First-principles data

Formula, Space group, System, Theory, Result
monoclinic BaS4Sn2Tl2, "C2/m, no. 12", Mössbauer hyperfine parameters of 119Sn, r²SCAN+rVV10, chemical isomer shift of tin relative to SnO2 or CaSnO3 2.55 mm/s; Sn quadrupole splitting 1.03 mm/s; principal EFG component Vzz at the Sn site -12.3 ×10²¹ V/m²; ηQ(Sn) 0.24
BaNiAs, P213, -, r2SCAN meta-GGA, absorption cross section per unit volume of a small sphere in water from 400 to 700 nm 21 μm²/μm³; absorption cross section per unit volume of a small sphere in water from 700 to 1350 nm 5.9 μm²/μm³
triclinic Au2Cu2Se7, "P-1, no. 2", -, r²SCAN+rVV10 shifted to the HSE06 gap, zero-frequency electronic refractive index 3.71; optical permittivity ε_opt 13.7; refractive index at 589 nm 3.41; birefringence Δn at long wavelengths 1.204; birefringence Δn at 589 nm 1.600; direct absorption edge (α = 1 μm⁻¹) 1.14 eV
monoclinic In5Pt11, "P2/m, no. 10", -, r2SCAN meta-GGA, minimum platinum–indium bond distance d_min 2.73 Å; first-neighbor distance r(Pt–Pt) 2.81 Å
orthorhombic nickel disilicide (NiSi2), "Cmce, no. 64", -, r2SCAN meta-GGA, CIELAB lightness 74; CIELAB a* 1; CIELAB yellow-blue coordinate b* -2; C* 2
triclinic Ag2BaGeS3Te, "P1, no. 1", -, r²SCAN+SOC, magnitude of the valence-band spin splitting 2 meV; VB spin-splitting coefficient α 0.09 eV Å; magnitude of the conduction-band spin splitting 3 meV; coefficient α of the linear-in-k spin splitting in the conduction band 0.13 eV Å
trigonal BrGaHgSe, "P3m1, no. 156", -, r²SCAN+rVV10, energy above the convex hull 69 meV/atom; cohesion energy 2.54 eV atom⁻¹; D_calc 6.20 g/cm^3; formation energy with SOC -0.530 eV atom⁻¹
K3Ca2US6, C2/m, -, r²SCAN+rVV10, electron effective mass along b 6.3 m₀; electron mass 2° off the a-axis 7.6 m₀; electron effective mass me* at 2° from the (001) normal 12 m₀
tetragonal Ca2Ge3Ir4Mg, "P-4m2, no. 115", -, r2SCAN meta-GGA, R at λ = 450 nm 53 %; R at λ = 550 nm 54 %; R at λ = 633 nm 52 %; R at λ = 650 nm 52 %
CaCu2Al3, P6/mmm, -, r2SCAN meta-GGA, unscreened Drude ħω_p 5.53 eV; ħω of the lowest plasmon 14.65 eV; LSPR quality factor −ε′/ε″ (λ = 633 nm) 0.29; solar absorptance of an opaque sample 36 %; visible light transmittance of a 10 nm film 19 %; width of the hyperbolic region 0.00 eV
rhombohedral Ni7P3, "R-3, no. 148", -, r2SCAN meta-GGA, ε2^inter(3 eV) 12; ε2^inter(5 eV) 8.2
orthorhombic Ag2LaZn3, "Cmcm, no. 63", -, r2SCAN meta-GGA, mean Bader basin volume V_Bader of La 24.5 Å3; mean Bader basin volume V_Bader of Ag 20.8 Å3; mean Bader basin volume V_Bader of Zn 17.2 Å3
orthorhombic Ga4Mg3Zn4, "Immm, no. 71", -, r2SCAN meta-GGA, mean atomic volume 17.3 Å³ per atom
tetragonal Mg30NiO32Sr, "P4/mmm, no. 123", -, r²SCAN+U, energy separation between the spin-up and spin-down valence band maxima 0.49 eV; onset of opposite-spin states above the bottom of the conduction band 0.65 eV
monoclinic FeNa2O4Rh, "P2/m, no. 10", -, r²SCAN+U, AFM ordering temperature (TN) 15 K; T_MFA 49 K; Weiss temperature θW 40 K; width of the magnon spectrum 13 meV; spin-wave velocity vsw (maximum) 0.39 km/s; slowest magnon speed 0.23 km/s
rhombohedral O12ReTm6, "R-3, no. 148", -, r2SCAN meta-GGA, "magnitude of the Re spin magnetic moment with spin-orbit coupling, excluding 4f moments 0.39 μ_B; total spin magnetization (SOC included, 4f moments excluded) 0.80 μB per formula unit"